r2SCAN predicts that Cd5S3Se2 (I-4m2) (-2% uniaxial strain along [001]) has a lowest ω_opt(Γ) (< 0 if imaginary) of 36.58 cm^-1.